First-principles data

When a Zr atom (bonded to 4 Cl, and to 2 F of the surface) of intact adsorbed ZrCl4 on (0001) surface of AlN with three fluorine atoms for every four outermost aluminum atoms (adsorbate coverage of 1.00 per nm²) is calculated with r2SCAN+rVV10 (remark: the slab has an unscreened polarization field; a bond of the surface opens), the shortest bond length Zr-Cl is 2.30 Å, the longest bond length Zr-Cl is 2.66 Å, the shortest bond length Zr-F (to the surface) is 2.13 Å, the longest bond length Zr-F (to the surface) is 2.14 Å and the height above the adsorbate-free surface's top heavy atom is 1.4 Å.